First-principles data

At the r2SCAN and r2SCAN+rVV10 level, SrSn3Se4 (Pm) shows a static εr of 35.1.
At the r²SCAN level, AlO6Sc3 (Cmc21) (remark: signs depend on the cell's orientation) shows a linear electro-optic coefficient r33 of 1.89 pm/V, a linear electro-optic coefficient r23 of -0.87 pm/V, a linear electro-optic coefficient r51 of -0.78 pm/V, a linear electro-optic coefficient r13 of -0.51 pm/V and a linear electro-optic coefficient r42 of -0.15 pm/V.
According to r2SCAN + spin-orbit coupling, As2SrZn2 (P-3m1) (remark: The undoped crystal's own electrons and holes change the coefficient by 10 μV/K or more up to 10¹⁹ per cm³ at 900 K, and the second set's often at heavier doping and lower temperature too. Those values hang on the gap, and on giving electrons and holes the same relaxation time. r2SCAN usually makes a gap too narrow. HSE06 gives these bands a gap of 1.05 eV) has a thermopower S (undoped, a direction, 300 K) of -522 μV K⁻¹, a thermopower S (undoped, a direction, 600 K) of -352 μV K⁻¹, a thermopower S (undoped, a direction, 900 K) of -271 μV K⁻¹, an intrinsic c-axis thermopower at 300 K of 1161 μV K⁻¹, an intrinsic c-axis thermopower at 600 K of 727 μV K⁻¹ and an intrinsic c-axis thermopower at 900 K of 532 μV K⁻¹.
According to r²SCAN, H7Na3Os (P42/mnm) has an energy above hull (E_hull) of 0.0 meV per atom, a crystal binding energy relative to isolated atoms of 2.87 eV per atom, a density of 3.73 g cm⁻³ and an E_form (SOC) of -0.347 eV per atom.
According to r2SCAN+rVV10 and r2SCAN, YInSe3 (P3m1) (remark: signs depend on the cell's orientation) has an e15 coefficient of -0.04 C/m², an e22 coefficient of 0.07 C/m², an e31 coefficient of -0.21 C/m² and an e33 coefficient of -0.71 C/m².
According to r²SCAN, AgSe2Tm (P212121) (at 300 K) has a phonon frequency below which 50% of the heat is carried for a grain size of 100 nm of 28 cm⁻¹ and a phonon frequency below which 90% of the heat is carried for a grain size of 100 nm of 92 cm⁻¹.
At the r2SCAN + spin-orbit coupling level, mobile holes (h⁺) in Nb2Se9 (P-1) (remark: The undoped crystal's own electrons and holes change the coefficient by 10 μV/K or more up to 10¹⁸ per cm³ at 600 K and up to 10¹⁹ at 900 K, and the second set's often at heavier doping and lower temperature too. Those values, of which some even have their sign reversed, hang on the gap, and on giving electrons and holes the same relaxation time. r2SCAN usually makes a gap too narrow. HSE06 gives these bands a gap of 1.48 eV) shows a (S²σ/τ)_max at T = 300 K of 7.0 ×10¹⁰ W/(m K² s), a (S²σ/τ)_max at T = 600 K of 9.0 ×10¹⁰ W/(m K² s) and a (S²σ/τ)_max at T = 900 K of 8.5 ×10¹⁰ W/(m K² s).
According to r²SCAN, Sr6CdHf(BO3)6 (R-3) (at 300 K) has a cubic anharmonic force as a percentage of the harmonic force at classical thermal displacements of 14, a four-phonon scattering as a percentage of all scattering of heat-carrying phonons of 11 and a 100 × κC/(κP + κC) of 27.
At the r2SCAN + spin-orbit coupling level, mobile holes (h⁺) in Ba2InS5Sc (Cmc21) shows a S (300 K, doping 1e+18 cm⁻³) of 577 μV K⁻¹, a S (300 K, doping 1e+19 cm⁻³) of 381 μV K⁻¹, a S (300 K, doping 1e+20 cm⁻³) of 201 μV K⁻¹ and a S (300 K, doping 1e+21 cm⁻³) of 74 μV K⁻¹.
At the r2SCAN+U level, MnO8Sr4Ti (Cmmm) shows a magnetic moment per atom of 0.00 μ_B/atom.
At the r2SCAN+rVV10 level, Sc2S3-type Lu2Se3 shows a Lu rms displacement from equilibrium along a, ⟨u_a²⟩^(1/2), at 298 K of 0.092 Å, an RMS atomic displacement (Lu, b axis, 298 K) of 0.088 Å, an rms thermal displacement of Lu atoms parallel to c at 298 K of 0.087 Å, a Se rms displacement from equilibrium along a, ⟨u_a²⟩^(1/2), at 298 K of 0.090 Å, an RMS atomic displacement (Se, b axis, 298 K) of 0.088 Å and an rms thermal displacement of Se atoms parallel to c at 298 K of 0.090 Å.
At the r2SCAN+U level, AlLa2NiO6 (C2/m) shows a formation energy per atom of -3.05 eV per atom.
At the r2SCAN+U level, tapiolite FeO6Ta2 (at 600 K) shows an upper cut-off frequency enclosing 50% of the integrated spectral thermal conductivity κ(ω) of 72 cm⁻¹ and an upper cut-off frequency enclosing 90% of the integrated spectral thermal conductivity κ(ω) of 288 cm⁻¹.
At the r2SCAN+U level, F6MnW (R-3) (remark: has imaginary modes) shows a most imaginary phonon frequency of -27 cm⁻¹ and a maximum phonon frequency of 636 cm⁻¹.
At the r²SCAN level, Ge6Rh4Y (I-42m) shows a SC gap of 0.19 meV, a relative spread of the superconducting gap of 98 %, a London penetration depth λL of 83 nm, a coherence length ξ of 310 nm, a renormalized Sommerfeld coefficient γ0(1 + λep) of 12 mJ/(K² mol of formula units) and a D(EF) including both spins of 0.30 per eV per atom.
At the HSE06 + spin-orbit coupling level, conduction-band electrons in LaS6Sc3 (P21/m) shows a (S²σ/τ)_max at T = 300 K of 3.8 ×10¹⁰ W/(m K² s), a (S²σ/τ)_max at T = 600 K of 9.4 ×10¹⁰ W/(m K² s) and a (S²σ/τ)_max at T = 900 K of 14 ×10¹⁰ W/(m K² s).
At the r²SCAN level, Ni3PtSi4 (P21/m) (at 300 K) shows a median free path of the heat carriers of 53 nm, a thermal-conductivity-weighted median phonon group velocity of 3.0 km/s and a thermal-conductivity-weighted median phonon lifetime of 16 ps.
At the r2SCAN+rVV10 level, chalcopyrite As2CdGe (I-42d) shows an rms thermal displacement of Cd atoms parallel to c at 298 K of 0.134 Å, an rms thermal displacement of Cd atoms normal to the c axis at 298 K of 0.127 Å, an rms thermal displacement of Ge atoms parallel to c at 298 K of 0.094 Å, an rms thermal displacement of Ge atoms normal to the c axis at 298 K of 0.098 Å, an rms thermal displacement of As atoms parallel to c at 298 K of 0.107 Å and an rms thermal displacement of As atoms normal to the c axis at 298 K of 0.100 Å.
According to HSE06 + spin-orbit coupling, Ca2O8W3 (Cm) has a 900 K intrinsic carrier concentration of 6.4e+15 per cm³.
At the r2SCAN+rVV10 level, GeF2 (Pnma) (remark: has imaginary modes; without LO-TO splitting) shows a maximum zone-center phonon frequency (no LO-TO splitting) of 581 cm⁻¹.
According to HSE06 + spin-orbit coupling, electrons in orthorhombic BaSi2 (Pnma) has a peak relaxation-time-normalized power factor at 300 K with S at least 100 μV K⁻¹ in absolute value of 14 ×10¹⁰ W/(m K² s).
According to r²SCAN, V-phase AlSc2Si2 has a resistivity ρa at T = 300 K of 28 μΩ cm and a c-axis resistivity at 300 K of 24 μΩ cm.
According to r2SCAN+rVV10, SeTeW (P-6m2) has a F_vib including zero-point energy at 50 K of 30 meV per atom, a F_vib including zero-point energy at 100 K of 26 meV per atom, a F_vib including zero-point energy at 200 K of 7 meV per atom, a F_vib including zero-point energy at 298 K of -23 meV per atom, a F_vib including zero-point energy at 600 K of -158 meV per atom and a F_vib including zero-point energy at 1000 K of -397 meV per atom.
At the r²SCAN level, Bi2FeHf2Ni (I-42d) (at 300 K) shows an upper cut-off frequency enclosing 50% of the integrated spectral thermal conductivity κ(ω) of 68 cm⁻¹ and an upper cut-off frequency enclosing 90% of the integrated spectral thermal conductivity κ(ω) of 122 cm⁻¹.
At the r²SCAN level, CLa2O7Si (P-1) shows an energy above hull (E_hull) of 0.0 meV per atom, a crystal binding energy relative to isolated atoms of 6.73 eV per atom and a density of 5.04 g cm⁻³.
According to r2SCAN+rVV10, Cu2MnSnTe2Se2 (C2) has a F_vib including zero-point energy at 50 K of 23 meV per atom, a F_vib including zero-point energy at 100 K of 17 meV per atom, a F_vib including zero-point energy at 200 K of -8 meV per atom, a F_vib including zero-point energy at 298 K of -45 meV per atom, a F_vib including zero-point energy at 600 K of -202 meV per atom and a F_vib including zero-point energy at 1000 K of -469 meV per atom.
According to r2SCAN + spin-orbit coupling, holes in TlMo3Te3 (P63/m) (remark: The undoped crystal's own electrons and holes change the coefficient by 10 μV/K or more up to 10²⁰ per cm³ at 300 K, up to 10²⁰ at 600 K and up to 10²⁰ at 900 K, and the second set's often at heavier doping and lower temperature too. Those values, of which some even have their sign reversed, hang on the overlap, and on giving electrons and holes the same relaxation time. r2SCAN can close a real gap. HSE06 gives these bands no gap) has a (S²σ/τ)_max at T = 300 K of 3.4 ×10¹⁰ W/(m K² s) and a (S²σ/τ)_max at T = 600 K of 0.23 ×10¹⁰ W/(m K² s).
According to r²SCAN, CaHgO2 (R-3m) (at 600 K) has a lattice component of thermal conductivity (κl) of 7.6 W/(m·K), a kL (no isotope scattering) of 7.7 W/(m·K), a lattice thermal conductivity κL for 100 nm grains of 5.7 W/(m·K), a lattice thermal diffusivity αL of 3.3 mm²/s, a CV per unit volume of 2.28 MJ/(m³ K) and an anharmonic linewidth/frequency (heat-capacity-weighted, %) of 5.3.
At the r²SCAN level, InN4PZn2 (Pmn21) shows a static εr of 10.8.
According to r2SCAN+rVV10, KHC2O4 (P21/c) (remark: without LO-TO splitting) has a maximum zone-center phonon frequency (no LO-TO splitting) of 2308 cm⁻¹.
At the r2SCAN+rVV10 and r2SCAN level, GeKS4Tb (P21) (remark: signs depend on the cell's orientation) shows an e14 coefficient of -0.01 C/m², an e16 coefficient of -0.07 C/m², an e21 coefficient of 0.13 C/m², an e22 coefficient of 0.29 C/m², an e23 coefficient of -0.12 C/m² and an e25 coefficient of 0.00 C/m².
At the r²SCAN level, Ba7F8In2Se6 (C2/m) shows an ion-clamped dielectric constant of 4.37, an ionic dielectric constant of 9.71, a refractive index n of 2.09, a double refraction of 0.128, a sub-bandgap reflectance of 0.125 and an electronic polarizability αe of 70.5 Å³ per formula unit.